Formula & Functional & Remark & Schottky barrier Φ$_n$ [eV] & Schottky barrier Φ$_p$ [eV] \\
\hline
Pm-3m RuAl(100) on P42/mnm GeO2(100), fit 2 & r2SCAN+rVV10 with HSE06 band edges & this method failed a lab check: a barrier's change between two metals on one substrate & 0.204 & 3.55 \\